Simulation summary

1. sodium tetrahydroxozincate (space group P21/c): r²SCAN elastic constant C46 -2.1 GPa
2. IrFe (space group C2/m): r²SCAN elastic constant C11 378 GPa, elastic constant C12 133 GPa, elastic constant C13 166 GPa, elastic constant C22 413 GPa, elastic constant C23 205 GPa, elastic constant C33 377 GPa
3. gamma-In4Ag9: r²SCAN elastic constant C11 142 GPa, elastic constant C12 62.0 GPa, elastic constant C44 36.9 GPa
4. Pt5BaSi2 (space group Immm): r²SCAN elastic constant C11 200 GPa, elastic constant C12 115 GPa, elastic constant C13 92.6 GPa, elastic constant C22 315 GPa, elastic constant C23 90.2 GPa, elastic constant C33 161 GPa
5. Al6Ir5Fe (space group Cmmm): r²SCAN elastic constant C44 148 GPa, elastic constant C55 149 GPa, elastic constant C66 142 GPa
6. C6H6N2O4 (space group Pc): r2SCAN+rVV10 elastic constant C11 27.3 GPa, elastic constant C12 15.0 GPa, elastic constant C13 13.5 GPa, elastic constant C22 20.7 GPa, elastic constant C23 16.1 GPa, elastic constant C33 40.8 GPa
7. Zn11Sc (space group I41/amd): r²SCAN elastic constant C11 170 GPa, elastic constant C12 64.3 GPa, elastic constant C13 56.0 GPa, elastic constant C33 183 GPa, elastic constant C44 40.1 GPa, elastic constant C66 27.1 GPa
8. Al4ZnSr3 (space group Pmmn): r²SCAN elastic constant C44 10.3 GPa, elastic constant C55 33.3 GPa, elastic constant C66 21.0 GPa
9. simple hexagonal tin: r²SCAN elastic constant C11 89.6 GPa, elastic constant C12 62.6 GPa, elastic constant C13 8.4 GPa, elastic constant C33 148 GPa, elastic constant C44 27.8 GPa
10. WDyC2 (space group Pnma): r²SCAN elastic constant C44 127 GPa, elastic constant C55 143 GPa, elastic constant C66 132 GPa
11. Fe4CoAl5 (space group P4/mmm): r²SCAN elastic constant C11 303 GPa, elastic constant C12 56.5 GPa, elastic constant C13 97.1 GPa, elastic constant C33 200 GPa, elastic constant C44 104 GPa, elastic constant C66 110 GPa
12. MoV2 (space group C2/m): r²SCAN elastic constant C11 317 GPa, elastic constant C12 150 GPa, elastic constant C13 179 GPa, elastic constant C22 349 GPa, elastic constant C23 159 GPa, elastic constant C33 323 GPa